DFT results

CrB-type NiB
functional: HSE03
remark: without LO-TO splitting
top zone-centre optical mode: 796 cm⁻¹

cubic HfRuIrAl (F-43m)
functional: PET-OMAD-S (machine-learned potential)
remark: without LO-TO splitting
top zone-centre optical mode: 286 cm⁻¹

tetragonal PbTe2 (I4/mcm), applied [110]–[001] shear of +2.25%
functional: DFT (PBEsol)
remark: without LO-TO splitting
top zone-centre optical mode: 167 cm⁻¹

tetragonal ordered In0.5Al0.5P (P-4m2), under 0.5 GPa
functional: HSE06 hybrid DFT
remark: without LO-TO splitting
top zone-centre optical mode: 438 cm⁻¹

tetragonal Cu2InFeSe4 (I-42m)
functional: DFT (PBEsol)
remark: without LO-TO splitting
top zone-centre optical mode: 268 cm⁻¹

monoclinic V2Al3 (C2/m)
functional: HSE06 hybrid DFT
remark: without LO-TO splitting
top zone-centre optical mode: 380 cm⁻¹

tetragonal In4PAsSb2 (P-42m)
functional: r2SCAN meta-GGA
remark: without LO-TO splitting
top zone-centre optical mode: 279 cm⁻¹

rhombohedral Pt2NiAl3 (R3m), (11-20) biaxial strain, ε = -0.5%
functional: r2SCAN meta-GGA
remark: without LO-TO splitting
top zone-centre optical mode: 325 cm⁻¹

trigonal Cd4Zn2Se5Te (P3m1), under 2 GPa
functional: DFT (PBEsol)
remark: without LO-TO splitting
top zone-centre optical mode: 225 cm⁻¹

orthorhombic GaAl3AsSb3 (Amm2), under 1 GPa
functional: DFT (PBEsol)
remark: without LO-TO splitting
top zone-centre optical mode: 350 cm⁻¹

rhombohedral Ba4MgSe5 (R-3m)
functional: DFT (PBEsol)
remark: without LO-TO splitting
top zone-centre optical mode: 234 cm⁻¹

La3YSc2Se3S3 (Cm)
functional: PET-OMAD-S (machine-learned potential)
remark: without LO-TO splitting
top zone-centre optical mode: 293 cm⁻¹

tetragonal CdGa2GeAs4 (I-42m), using the CdGa2SnAs4 cell parameters
functional: MACE-MPA-0 (machine-learned potential)
remark: without LO-TO splitting
top zone-centre optical mode: 213 cm⁻¹

orthorhombic LaAuSe2 (Pnnm), (010) biaxial strain, ε = -4.5%
functional: DFT (PBEsol)
remark: without LO-TO splitting
top zone-centre optical mode: 230 cm⁻¹

rhombohedral LaLu3O6 (R3), using the LaY3O6 cell parameters
functional: r2SCAN meta-GGA
remark: without LO-TO splitting
top zone-centre optical mode: 571 cm⁻¹

tetragonal Fe4Cu5 (I4/mmm)
functional: MACE-MPA-0 (machine-learned potential)
remark: without LO-TO splitting
top zone-centre optical mode: 225 cm⁻¹